BLYP predicts that trigonal MoCrN2 (P-3m1, trigonal) (+2.25% uniaxial strain along [1-100]) has a DOS near E_F (about ±0.2 eV) of 0.756 states/eV per atom, an average Fermi velocity of 3.881 10⁵ m/s, an E_strain of 6.663 meV atom⁻¹ and a uniaxial tensile stress (negative in compression) of 9.033 GPa.
PBE predicts that orthorhombic MnFe3B2 (Fmm2, orthorhombic) has a DOS near E_F (about ±0.2 eV) of 0.735 states/eV per atom, a spin polarisation of the electronic states near the Fermi level of -9.27 % and a largest atomic spin magnetic moment of 1.896 μ_B.
PBEsol gives rhombohedral Al2Zr5C3 (R-3m, rhombohedral) (-4.5% biaxial strain in the (0001) plane, other dimensions held) a DOS near E_F (about ±0.2 eV) of 0.384 states/eV per atom, an E_strain of 85.60 meV atom⁻¹ and an average in-plane stress (tensile positive) of -20.32 GPa.
PBEsol predicts that tetragonal Cu5Co (P4/mmm, tetragonal) has a DOS near E_F (about ±0.2 eV) of 0.582 states/eV per atom, a spin polarisation of the electronic states near the Fermi level of -49.87 % and a largest atomic spin magnetic moment of 1.663 μ_B.
LDA (VWN) gives full-Heusler MnNi2Ge a DOS near E_F (about ±0.2 eV) of 0.707 states/eV per atom, an average Fermi velocity of 3.868 10⁵ m/s, a spin polarisation of the electronic states near the Fermi level of -24.84 % and a largest atomic spin magnetic moment of 3.291 μ_B.
LAK gives hexagonal MoP (P-6m2, hexagonal) a DOS near E_F (about ±0.2 eV) of 0.339 states/eV per atom and an average Fermi velocity of 6.789 10⁵ m/s.
LDA predicts that hexagonal CoSc6Te2 (P-62m, hexagonal) (-1% uniaxial strain along [0001]) has a DOS near E_F (about ±0.2 eV) of 1.257 states/eV per atom.
vdW-DF-cx gives tetragonal PtGe2 (I4/mmm, tetragonal) a DOS near E_F (about ±0.2 eV) of 0.562 states/eV per atom and an average Fermi velocity of 6.118 10⁵ m/s.
SCAN gives orthorhombic Nb2TaPbO6 (Amm2, orthorhombic) a DOS near E_F (about ±0.2 eV) of 0.223 states/eV per atom.
PBEsol predicts that orthorhombic ordered Ta0.5Nb0.5GeSi2 (Pmmm, orthorhombic) (at 2.5 GPa) has a DOS near E_F (about ±0.2 eV) of 0.395 states/eV per atom.
r2SCAN gives rhombohedral TaAlCSi (R3m, rhombohedral) a DOS near E_F (about ±0.2 eV) of 0.244 states/eV per atom and an average Fermi velocity of 6.762 10⁵ m/s.
LDA gives trigonal Al2EuSi2 (P-3m1, trigonal) (remark: doubtful) a DOS near E_F (about ±0.2 eV) of 0.230 states/eV per atom and a spin polarisation of the electronic states near the Fermi level of 31.62 %.
PBE gives GeTi2C2Sn (P3m1) a DOS near E_F (about ±0.2 eV) of 0.456 states/eV per atom.
r2SCAN predicts that orthorhombic Ga3Au (Amm2, orthorhombic) has a DOS near E_F (about ±0.2 eV) of 0.329 states/eV per atom and an average Fermi velocity of 11.05 10⁵ m/s.
LAK predicts that Hf2Nb3N5 (R-3m) has a DOS near E_F (about ±0.2 eV) of 0.387 states/eV per atom.
LDA predicts that rhombohedral Fe5Mn2 (R-3m, rhombohedral) (+4.5% uniaxial strain along [0001], other dimensions held) (remark: doubtful) has a DOS near E_F (about ±0.2 eV) of 1.836 states/eV per atom.
PBE+D4 gives Ca2CuO2Cl2 (I4/mmm) (+2.4% biaxial strain in the (001) plane, other dimensions held) a DOS near E_F (about ±0.2 eV) of 0.143 states/eV per atom.
r2SCAN predicts that Mo has a DOS near E_F (about ±0.2 eV) of 0.564 states/eV per atom, an average Fermi velocity of 8.338 10⁵ m/s, a polycrystalline shear modulus in the Voigt-Reuss-Hill approximation of 126.8 GPa, an E_VRH of 329.4 GPa, an elastic modulus C11 of 493.4 GPa and an elastic modulus C12 of 162.6 GPa. As measured, it has a shear modulus of 125 GPa (polycrystal, 293 K), a Young's modulus of 331 GPa (wire), a C11 of 466.1 GPa (bcc, single crystal, 300 K) and a C12 of 172 GPa (cubic, single crystal, 298 K, adiabatic).
LDA (VWN) gives orthorhombic Fe7Mn (Cmmm, orthorhombic) (-0.5% biaxial strain in the (010) plane) a DOS near E_F (about ±0.2 eV) of 1.093 states/eV per atom, a spin polarisation of the electronic states near the Fermi level of 41.98 % and a largest atomic spin magnetic moment of 2.120 μ_B.
LDA predicts that orthorhombic TiScN2 (Pmmn, orthorhombic) (+2% uniaxial strain along [010], other dimensions held) has a DOS near E_F (about ±0.2 eV) of 0.315 states/eV per atom.
RPBE+D3 gives AuInSe2 (P3m1) a DOS near E_F (about ±0.2 eV) of 0.183 states/eV per atom and an average Fermi velocity of 3.803 10⁵ m/s.
PBEsol gives trigonal PtCo2Fe3 (P-3m1, trigonal) (+2.25% shear strain between [11-20] and [0001]) a DOS near E_F (about ±0.2 eV) of 1.042 states/eV per atom, a spin polarisation of the electronic states near the Fermi level of -72.98 %, a largest atomic spin magnetic moment of 2.740 μ_B, an E_strain of 0.433 meV atom⁻¹ and a shearing stress of 0.552 GPa.
r²SCAN+D3(BJ) predicts that orthorhombic GaAgOS (Pmm2, orthorhombic) (-1.2% biaxial strain in the (010) plane) has a DOS near E_F (about ±0.2 eV) of 0.076 states/eV per atom.
r2SCAN gives tetragonal ordered Hf0.5Ti0.5C (P4/mmm, tetragonal) a DOS near E_F (about ±0.2 eV) of 0.126 states/eV per atom.